{"compound": "rock-salt magnesia", "system": "Ge atom occupying a Mg lattice site, net magnetization 1 μB (q = +1), 0 μB (q = 0)", "method": "HSE", "remark": "one charge is never the lowest (negative U); from an extrapolated curve; such barriers missed their lab check, and real ones can be far lower", "classical electron capture barrier at charge +1 from the configuration coordinate diagram [eV]": 0.26}
{"compound": "diamond-cubic Ge", "space_group": "Fd-3m", "system": "P on Ge's site next to a vacancy of Ge, net spin 1 μB at charge -2 and 0 μB at charge -3", "method": "HSE", "remark": "less sure for a partly filled level; such barriers missed their lab check, and real ones can be far lower", "classical electron capture barrier at charge -2 from the configuration coordinate diagram [eV]": 0.05, "electron capture barrier from Marcus theory (initial charge state -2) [eV]": 0.10, "Marcus barrier height for hole trapping at the defect with charge -3 [eV]": 1.35}
{"compound": "beta-trisilicon tetranitride", "space_group": "P6₃/m, no. 176", "system": "defect pair of a C atom occupying a Si lattice site and a B atom occupying a Si lattice site, overall spin moment 2 μB when the defect charge is +1, 1 μB when it is 0, metastable arrangement when it is 0", "method": "HSE", "remark": "such barriers missed their lab check, and real ones can be far lower", "classical barrier to hole trapping by the defect in charge state 0, from configuration-coordinate curves [eV]": 0.00, "Marcus barrier height for hole trapping at the defect with charge 0 [eV]": 0.00}
{"compound": "baddeleyite-type hafnium dioxide", "system": "defect pair of H in an interstitial position and a W atom occupying a Hf lattice site, overall spin moment 2 μB when the defect charge is -1, 1 μB when it is -2, metastable arrangement when it is -1", "method": "r²SCAN", "remark": "the host also self-traps holes; such barriers missed their lab check, and real ones can be far lower", "classical barrier to hole trapping by the defect in charge state -2, from configuration-coordinate curves [eV]": 2.20}
{"compound": "rutile stannic oxide", "system": "Ag atom occupying a Sn lattice site, net magnetization 0 μB (q = +1), 1 μB (q = 0)", "method": "HSE", "remark": "the carrier changes its orbital on the way; from an extrapolated curve; such barriers missed their lab check, and real ones can be far lower", "classical electron capture barrier at charge +1 from the configuration coordinate diagram [eV]": 0.36}
{"compound": "ZB gallium(III) arsenide", "system": "Mo in an interstitial position, net magnetization 2 μB (q = +2), 1 μB (q = +1)", "method": "HSE", "remark": "from an extrapolated curve; such barriers missed their lab check, and real ones can be far lower", "classical electron capture barrier at charge +2 from the configuration coordinate diagram [eV]": 1.02, "classical barrier to hole trapping by the defect in charge state +1, from configuration-coordinate curves [eV]": 0.08}
{"compound": "beta-gallia", "space_group": "C2/m, no. 12", "system": "defect pair of an O-site vacancy and a Ca atom occupying a Ga lattice site, O site: 3-fold Ga coordination, mean distance 1.91 Å, Ga site: 6-fold O coordination, mean distance 2.00 Å, net moment 1 μB (q = +2) and 0 μB (q = +1), metastable geometry for q = +2", "method": "HSE", "remark": "such barriers missed their lab check, and real ones can be far lower", "classical electron capture barrier at charge +2 from the configuration coordinate diagram [eV]": 1.26}
{"compound": "α-aluminium oxide", "system": "defect pair of an O-site vacancy and a C atom occupying an O lattice site, net magnetization 1 μB (q = +3), 0 μB (q = +2)", "method": "HSE", "remark": "it has rearranged away from the named sites; one charge is never the lowest (negative U); such barriers missed their lab check, and real ones can be far lower", "classical barrier to hole trapping by the defect in charge state +2, from configuration-coordinate curves [eV]": 0.08, "Marcus barrier height for hole trapping at the defect with charge +2 [eV]": 0.06}
{"compound": "bixbyite In2O3", "space_group": "Ia-3", "system": "N on O's site next to a vacancy of O, net spin 1 μB at charge +2 and 0 μB at charge +1, in a metastable form at charge +2", "method": "DD-r2SCAN", "remark": "one charge is never the lowest (negative U); the host also self-traps holes; such barriers missed their lab check, and real ones can be far lower", "classical barrier to hole trapping by the defect in charge state +1, from configuration-coordinate curves [eV]": 0.12, "Marcus barrier height for hole trapping at the defect with charge +1 [eV]": 0.03}
{"compound": "wurtzite GaN", "space_group": "P63mc", "system": "Li on Ga's site next to Zn on Ga's site, net spin 1 μB at charge -2 and 0 μB at charge -3", "method": "HSE", "remark": "the pair isn't bound at some charges; such barriers missed their lab check, and real ones can be far lower", "classical electron capture barrier at charge -2 from the configuration coordinate diagram [eV]": 0.07, "electron capture barrier from Marcus theory (initial charge state -2) [eV]": 0.11, "Marcus barrier height for hole trapping at the defect with charge -3 [eV]": 0.65}
{"compound": "elemental silicon-I", "system": "defect pair of C in an interstitial position and Au on a lattice site, net magnetization 0 μB (q = -1), 1 μB (q = -2)", "method": "DD-r2SCAN", "remark": "the same atoms are lower as another defect; the spin is unsure; may be a broken-symmetry spin state; from an extrapolated curve; such barriers missed their lab check, and real ones can be far lower", "classical barrier to hole trapping by the defect in charge state -2, from configuration-coordinate curves [eV]": 2.47}
{"compound": "anatase TiO2", "space_group": "I41/amd", "system": "Co on Ti's site, net spin 3 μB at charge +2 and 2 μB at charge +1, in a metastable form at charge +1", "method": "DD-r2SCAN", "remark": "the same atoms are lower as another defect; the spin is unsure; the carrier changes its orbital on the way; from an extrapolated curve; such barriers missed their lab check, and real ones can be far lower", "classical electron capture barrier at charge +2 from the configuration coordinate diagram [eV]": 1.29}
{"compound": "hafnium zirconate", "space_group": "Pc, no. 7", "system": "N atom occupying an O lattice site, on the O sublattice with 2 Hf and 1 Zr neighbours, average bond length 2.11 Å, total magnetization 1 μB for q = 0 and 0 μB for q = -1, in a metastable structure at q = -1", "method": "HSE", "remark": "one charge is never the lowest (negative U); such barriers missed their lab check, and real ones can be far lower", "classical electron capture barrier at charge 0 from the configuration coordinate diagram [eV]": 1.04, "electron capture barrier from Marcus theory (initial charge state 0) [eV]": 0.93}
{"compound": "wurtzite aluminium nitride", "space_group": "P6₃mc, no. 186", "system": "Cl atom occupying a N lattice site, net magnetization 0 μB (q = +2), 1 μB (q = +1)", "method": "DD-r2SCAN", "remark": "from an extrapolated curve; such barriers missed their lab check, and real ones can be far lower", "classical electron capture barrier at charge +2 from the configuration coordinate diagram [eV]": 0.00, "electron capture barrier from Marcus theory (initial charge state +2) [eV]": 0.00}
{"compound": "alpha-quartz silicon dioxide", "system": "defect pair of a Zr atom occupying a Si lattice site and a Ga atom occupying a Si lattice site, net magnetization 1 μB (q = 0), 0 μB (q = -1)", "method": "HSE", "remark": "the pair isn't bound at some charges; the carrier changes its orbital on the way; from an extrapolated curve; such barriers missed their lab check, and real ones can be far lower", "classical barrier to hole trapping by the defect in charge state -1, from configuration-coordinate curves [eV]": 0.04}
{"compound": "zinc-blende gallium(III) phosphide", "space_group": "F4̄3m, no. 216", "system": "Rh atom occupying a Ga lattice site, net magnetization 1 μB (q = +1), 0 μB (q = 0)", "method": "r²SCAN", "remark": "the spin is unsure; a lower electronic state was found; the carrier changes its orbital on the way; from an extrapolated curve; such barriers missed their lab check, and real ones can be far lower", "classical barrier to hole trapping by the defect in charge state 0, from configuration-coordinate curves [eV]": 0.04}
{"compound": "hexagonal lanthanum(III) oxide", "space_group": "P3̄m1, no. 164", "system": "Ni atom occupying a La lattice site, net magnetization 5 μB (q = +2), 4 μB (q = +1)", "method": "HISS", "remark": "the same atoms are lower as another defect; the spin is unsure; the host also self-traps holes; such barriers missed their lab check, and real ones can be far lower", "classical barrier to hole trapping by the defect in charge state +1, from configuration-coordinate curves [eV]": 0.00, "Marcus barrier height for hole trapping at the defect with charge +1 [eV]": 0.00}
{"compound": "α-quartz GeO2", "space_group": "P3121", "system": "vacancy of O, net spin 0 μB at charge +2 and 1 μB at charge +1", "method": "HISS", "remark": "one charge is never the lowest (negative U); one vibration describes it poorly; an unsure charge correction; the carrier changes its orbital on the way; from an extrapolated curve; such barriers missed their lab check, and real ones can be far lower", "classical electron capture barrier at charge +2 from the configuration coordinate diagram [eV]": 0.38}
{"compound": "zinc-blende SiGe", "space_group": "F4̄3m, no. 216", "system": "defect pair of O in an interstitial position and a Si-site vacancy, ordered-alloy cell, N↑ − N↓ equivalent to 1 μB with defect charge -1 and 0 μB with defect charge -2", "method": "HISS", "remark": "the same atoms are lower as another defect; from an extrapolated curve; such barriers missed their lab check, and real ones can be far lower", "classical barrier to hole trapping by the defect in charge state -2, from configuration-coordinate curves [eV]": 1.57}
{"compound": "4H-carborundum", "system": "defect pair of a Mg atom occupying a Si lattice site and a B atom occupying a Si lattice site, Si_k–Si_k site pair, M(q = 0) = 3 μ_B, M(q = -1) = 2 μ_B, with the q = -1 state metastable", "method": "HISS", "remark": "the spin is unsure; the carrier changes its orbital on the way; such barriers missed their lab check, and real ones can be far lower", "classical barrier to hole trapping by the defect in charge state -1, from configuration-coordinate curves [eV]": 0.23, "Marcus barrier height for hole trapping at the defect with charge -1 [eV]": 0.16}
{"compound": "wurtzite zinc(II) oxide", "system": "As atom occupying an O lattice site, net magnetization 1 μB (q = 0), 0 μB (q = -1)", "method": "DD-r2SCAN", "remark": "from an extrapolated curve; such barriers missed their lab check, and real ones can be far lower", "classical barrier to hole trapping by the defect in charge state -1, from configuration-coordinate curves [eV]": 1.28}
{"compound": "HfSiO4", "space_group": "I41/amd", "system": "Ti on Hf's site, net spin 1 μB at charge -1 and 2 μB at charge -2", "method": "HSE", "remark": "the carrier changes its orbital on the way; from an extrapolated curve; such barriers missed their lab check, and real ones can be far lower", "classical electron capture barrier at charge -1 from the configuration coordinate diagram [eV]": 0.02}
{"compound": "indium gallium zinc oxide", "space_group": "P2/m, no. 10", "system": "defect pair of an O interstitial and an Al atom occupying a Zn lattice site, cation-ordered structure, total magnetic moment 1 μB for q = 0 and 0 μB for q = -1", "method": "r²SCAN", "remark": "one charge is never the lowest (negative U); from an extrapolated curve; such barriers missed their lab check, and real ones can be far lower", "classical barrier to hole trapping by the defect in charge state -1, from configuration-coordinate curves [eV]": 0.00}
{"compound": "zinc-blende gallium(III) antimonide", "system": "Sb-site vacancy, net magnetization 0 μB (q = +1), 1 μB (q = 0)", "method": "DD-r2SCAN", "remark": "one charge is never the lowest (negative U); the carrier changes its orbital on the way; one vibration describes it poorly; from an extrapolated curve; such barriers missed their lab check, and real ones can be far lower", "classical electron capture barrier at charge +1 from the configuration coordinate diagram [eV]": 0.01}